Simulation summary

Within rVV10, C2H12Ga2N2 (P2_1/c) (shear strain of +2.25% between the [001] and [010] directions) (remark: doubtful) is found to have a directionally averaged hole effective mass (harmonic mean) of 3.388 m_0.
Within r2SCAN, Cd5Mg3S7Te (Cm) is found to have a directionally averaged hole effective mass (harmonic mean) of 0.551 m_0.
Within LDA, TlSbF4 (C2) is found to have a directionally averaged hole effective mass (harmonic mean) of 1.660 m_0.
Within PBEsol, CsBiS2 (R3m) is found to have a directionally averaged hole effective mass (harmonic mean) of 1.392 m_0, an arithmetic mean of the Voigt and Reuss shear moduli of 20.75 GPa, a Hill Young's modulus EH of 53.11 GPa, an elastic constant C11 of 65.09 GPa and an elastic constant C12 of 26.10 GPa.
Within LMBJ, CaAl2Te4 (I422) (+2% equibiaxial strain in (110)) is found to have a directionally averaged hole effective mass (harmonic mean) of 0.581 m_0.
Within rVV10, C4H6N2Se3 (P2_1/c) (at the lattice parameters of C4H6N2S3) (remark: doubtful) is found to have a directionally averaged hole effective mass (harmonic mean) of 2.454 m_0.
ZnHfO3 (R3c) was studied in PBEsol+U (remark: doubtful), where its directionally averaged hole effective mass (harmonic mean) equals 1.791 m_0.
barium magnesium tantalate (P-3m1) (at 6 GPa) was studied in r2SCAN (remark: doubtful), where its directionally averaged hole effective mass (harmonic mean) equals 1.276 m_0.
Within LMBJ, Mg2ZnHgSSe3 (Pm) (at 4 GPa) is found to have a directionally averaged hole effective mass (harmonic mean) of 0.488 m_0.
Ti2Au2AlIn (P-4m2) was studied in PBEsol (remark: doubtful), where its directionally averaged hole effective mass (harmonic mean) equals 1.032 m_0.
Within r2SCAN, 2H-YCuO2 (-2.4% equibiaxial strain in (10-10)) (remark: doubtful) is found to have a directionally averaged hole effective mass (harmonic mean) of 3.361 m_0.
Zn7BeSe7Te (P3m1) was studied in PBEsol, where its directionally averaged hole effective mass (harmonic mean) equals 0.288 m_0.
La6UO12 (R-3) was studied in r2SCAN+SOC (remark: doubtful), where its directionally averaged hole effective mass (harmonic mean) equals 4.416 m_0.
elpasolite cesium sodium scandium chloride (at the lattice parameters of Cs2NaTbCl6) was studied in PBEsol (remark: doubtful), where its directionally averaged hole effective mass (harmonic mean) equals 1.903 m_0.
K3Mg2F7 (I4/mmm) was studied in PBEsol, where its directionally averaged hole effective mass (harmonic mean) equals 3.393 m_0.
Within SCAN, rhombohedral boron nitride (shear strain of +3% between the [1-100] and [11-20] directions) (remark: doubtful) is found to have a directionally averaged hole effective mass (harmonic mean) of 0.924 m_0.